Formula & System & Method & Remark & Charge state stable throughout the band gap of In₀.₅Ga₀.₅As [e] \\
\hline
O vacancy close to the In₀.₅Ga₀.₅As(110)/Al₂O₃ interface & 0.3 Å into the amorphous Al2O3 from interface 1, the upper (110) face of In0.5Ga0.5As against Al2O3, at a site bonded to 2 Al + 1 Ga & HSE06 & one site in one model; shallow levels aren't counted; includes a wider rearrangement of the stack & 0.00 \\